Simulation summary

formula	space group	system	functional	remark	result
Rb3NaO12	I-42m	-	GGA-PBE	doubtful	density of states N(E) averaged over approximately E_F ± 0.4 eV 0.635 states/eV per atom
hafnium diselenide (HfSe2)	-	point defect P_Se in a sheet, 3.12% P	GGA-PBE	-	density of states N(E) averaged over approximately E_F ± 0.4 eV 0.166 states/eV per atom
Zr2V3Fe	R-3m	Sc substituting for Zr, 25% Sc	GGA-PBE	-	density of states N(E) averaged over approximately E_F ± 0.4 eV 1.068 states/eV per atom
rhombohedral GeSiCSn	R3m	point defect v_Si^{0}, under -2% of biaxial strain in the (0001) plane (on the ordered crystal's own axes), 28-atom cell	optB88-vdW	-	density of states N(E) averaged over approximately E_F ± 0.4 eV 0.166 states/eV per atom
tetragonal potassium manganese arsenide (KMn2As2)	I4/mmm	point defect Cu_Mn, 1 in 10	DFT-LDA	-	density of states N(E) averaged over approximately E_F ± 0.4 eV 0.554 states/eV per atom; spin polarization near the Fermi level 12.66 %; total magnetic moment per cell 2.288 Bohr magnetons; maximum local spin moment 3.600 Bohr magnetons
tetragonal MoGeSi	I4mm	point defect Ga_Si, 1 in 9	GGA-PBEsol	doubtful	density of states N(E) averaged over approximately E_F ± 0.4 eV 0.209 states/eV per atom
C11b tungsten disilicide	-	under -3.6% of biaxial strain in the (001) plane	GGA-PBEsol	-	density of states N(E) averaged over approximately E_F ± 0.4 eV 0.158 states/eV per atom
rhombohedral ZrHfCN	R3m	-	GGA-PBEsol	-	density of states N(E) averaged over approximately E_F ± 0.4 eV 0.242 states/eV per atom
orthorhombic intermetallic Pd6Au3In2Bi	Fmmm	point defect Mg_Au (next to 4 Bi and 8 Pd), 1 in 6	GGA-PBE	-	density of states N(E) averaged over approximately E_F ± 0.4 eV 0.393 states/eV per atom
VTaO4	Cmmm	neutral Ta vacancy, 24-atom cell	GGA-PBE	-	density of states N(E) averaged over approximately E_F ± 0.4 eV 0.236 states/eV per atom; spin polarization near the Fermi level 76.96 %; total magnetic moment per cell 2.999 Bohr magnetons; maximum local spin moment 1.004 Bohr magnetons
monoclinic ScBAs2	Cm	point defect v_Sc^{0} (12-fold site), 36-atom cell	r2SCAN meta-GGA	-	density of states N(E) averaged over approximately E_F ± 0.4 eV 0.300 states/eV per atom
WN	P63mc	Ti substituting for W, 25% Ti	GGA-PBE	-	density of states N(E) averaged over approximately E_F ± 0.4 eV 0.521 states/eV per atom